{"compound": "triclinic K₅(NO₂)(OH)₄", "space_group": "P1", "method": "HSE06+D3", "net spin moment [μ_B/atom]": 0.0}